First-principles data

According to PBEsol on rescaled r²SCAN geometries (VASP), B on Ge's site at the coherent twin boundary on (111) in Ge in Fd-3m (charge 0, with its carrier, as in a heavily doped crystal, relative to its site in the bulk) (remark: not checked against measurements) has a site energy (1.2 Å from the fault's middle, in hexagonal stacking) of 0.057 eV, a site energy (2.1 Å from the fault's middle, in cubic stacking) of 0.010 eV and a site energy (4.5 Å from the fault's middle, in cubic stacking) of -0.001 eV.
According to r²SCAN (VASP), the copper interstitial at the (0001)-plane quadruple Shockley fault (4SSF) with stacking sequence (4,4) in SiC in P63mc (4H polytype, Zhdanov numbers counted towards the Si face, charge +1, relative to its lowest site in the bulk on the polar fault's lower-energy side) (remark: not checked against measurements; uncertain by about 0.01 eV from the potential step across the fault) has a site energy (0.3 Å from the fault's middle towards the cation face, beside 3 C) of 0.451 eV, a site energy (2.2 Å from the fault's middle towards the anion face, beside 4 C) of 0.104 eV, a site energy (2.2 Å from the fault's middle towards the cation face, beside 4 Si and 6 C) of 1.760 eV, a site energy (2.8 Å from the fault's middle towards the anion face, beside 4 Si and 6 C) of 1.697 eV, a site energy (2.8 Å from the fault's middle towards the cation face, beside 4 C) of 0.133 eV and a site energy (4.7 Å from the fault's middle towards the anion face, beside 4 C) of 0.050 eV.
According to r²SCAN (VASP), Si on Ga's site at the intrinsic stacking fault on (111) in GaP in F-43m (charge +1, relative to its site in the bulk on the polar fault's lower-energy side) (remark: not checked against measurements; uncertain by about 0.005 eV from the potential step across the fault) has a site energy (0.4 Å from the fault's middle towards the cation face, in hexagonal stacking) of 0.005 eV, a site energy (2.8 Å from the fault's middle towards the anion face, in hexagonal stacking) of 0.018 eV, a site energy (3.6 Å from the fault's middle towards the cation face, in cubic stacking) of -0.010 eV, a site energy (5.9 Å from the fault's middle towards the anion face, in cubic stacking) of 0.001 eV and a site energy (9.9 Å from the fault's middle towards the cation face, in cubic stacking) of 0.003 eV.
According to HSE06 on r²SCAN geometries (VASP), titanium replacing aluminum at the intrinsic stacking fault on the (111) plane in AlP in F-43m (charge +1, relative to its site in the bulk on the polar fault's lower-energy side) (remark: not checked against measurements; uncertain by about 0.005 eV from the potential step across the fault) has a site energy (0.4 Å from the fault's middle towards the cation face, in hexagonal stacking) of 0.003 eV, a site energy (2.8 Å from the fault's middle towards the anion face, in hexagonal stacking) of 0.034 eV and a site energy (3.6 Å from the fault's middle towards the cation face, in cubic stacking) of -0.007 eV.
According to PBEsol on rescaled r²SCAN geometries (VASP), Si on Ga's site at the antiphase boundary on (110) in GaAs in F-43m (after sliding sideways from the ideal structure, charge +1, relative to its site in the bulk) (remark: not checked against measurements; the reference site may not be converged) has a site energy (0.9 Å from the fault's middle, beside 1 Ga and 3 As) of -0.160 eV and a site energy (3.0 Å from the fault's middle, beside 4 As) of 0.070 eV.
According to PBEsol on rescaled r²SCAN geometries (VASP), N solute atom at an Si lattice site, coherent TB on (111), in Si in Fd-3m (charge +1, relative to its site in the bulk) (remark: not checked against measurements) has a site energy (1.2 Å from the fault's middle, in hexagonal stacking) of -0.004 eV, a site energy (2.0 Å from the fault's middle, in cubic stacking) of -0.006 eV and a site energy (5.1 Å from the fault's middle, in cubic stacking) of -0.002 eV.
At the r²SCAN (VASP) level, interstitial He atom at an intrinsic stacking fault (ISF) on (111) in InP in F-43m (charge 0, relative to its lowest site in the bulk) (remark: not checked against measurements) shows a site energy (1.7 Å from the fault's middle towards the anion face, beside 1 In and 1 P) of 0.600 eV, a site energy (1.8 Å from the fault's middle towards the anion face, beside 3 In and 3 P) of -0.170 eV, a site energy (4.7 Å from the fault's middle towards the cation face, beside 4 In) of 0.004 eV, a site energy (11.6 Å from the fault's middle towards the anion face, beside 4 P) of 0.095 eV and a site energy (12.4 Å from the fault's middle towards the cation face, beside 4 P) of 0.095 eV.
At the r²SCAN (VASP) level, In on Ga's site at the antiphase boundary on (110) in GaSb in F-43m (charge 0, relative to its site in the bulk) (remark: not checked against measurements) shows a site energy (1.0 Å from the fault's middle, beside 1 Ga and 3 Sb) of 0.069 eV, a site energy (3.3 Å from the fault's middle, beside 4 Sb) of -0.003 eV and a site energy (5.4 Å from the fault's middle, beside 4 Sb) of 0.006 eV.